Computed values

## molybdenum phosphide (P-6m2, No. 187), glide on (01-11) with slip vector 1/3[2-1-10]
RPBE on r²SCAN geometries results
remark: not checked against measurements
unstable SFE with both in-plane and out-of-plane relaxation: 1826 mJ/m²

## titanium aluminide (P4/mmm, No. 123), glide on (111) with slip vector 1/2[1-10]
DFT (r2SCAN) results
remark: not checked against measurements; a lower, probably false magnetic state was set aside
unstable SFE with both in-plane and out-of-plane relaxation: 588 mJ/m²
normalised shear displacement at the peak of the γ-line, relaxed laterally and along the normal: 0.32